{"compound": "tetragonal Ag₂RbCsBr₄", "space_group": "P4/mmm", "method": "hybrid DFT (HSE06)", "calculated band gap [eV]": 1.3}
{"compound": "tetragonal Nb₃Ge₂", "space_group": "P4/mbm", "method": "DFT (r2SCAN)", "unscreened plasma energy of free electrons [eV]": 3.74, "least unscreened plasma energy over polarisations [eV]": 2.70, "lowest plasmon [eV]": 20.13, "plasmonic quality −ε1/ε2 at 633 nm": 0.06, "sunlight absorbed by an opaque piece [%]": 42, "daylight through a 10 nm film [%]": 25}